Calculated properties

## bilayer of GaSe-type Ga2SeTe (Se-Ga-Ga-Te from the bottom) in AbbA CaaC stacking, anion positions in capital letters, lowest atomic plane first
rev-vdW-DF2 with spin-orbit coupling results
remark: not checked against measurements
absolute Γ-point VBM position (referenced to the vacuum above): -4.664 eV
contribution of layer 1 from the bottom to the valence band maximum: 100 %
contribution of layer 2 from the bottom to the valence band maximum: 0.00 %
zone-center conduction-band minimum (CBM) measured from the upper-surface vacuum level: -4.139 eV
layer-projected weight of the conduction band minimum (CBM) on layer 1 from the bottom: 25 %
layer-projected weight of the conduction band minimum (CBM) on layer 2 from the bottom: 75 %

## reaction Ni(CH3CH(CH2)CH3)(tmeda)Cl* → Ni(tmeda)Cl* + CH3CH(CH2)CH3* on Al-terminated NiAl(100), tmeda: tetramethylethylenediamine
harmonic transition-state theory on r2SCAN+rVV10//rev-vdW-DF2 results
remark: the same calculation in rev-vdW-DF2 missed its lab check on barriers; no saddle, as the path falls straight to the products; further bonds break past the saddle
log10 of the forward rate coefficient in s⁻¹ at 200 °C: 13.0
log10 of the forward rate coefficient in s⁻¹ at 300 °C: 13.1
log10 of the forward rate coefficient in s⁻¹ at 400 °C: 13.1
log₁₀(k_−1/s⁻¹), reverse step, per site with θ = 1 for each reacting adsorbate, T = 300 °C: -16.3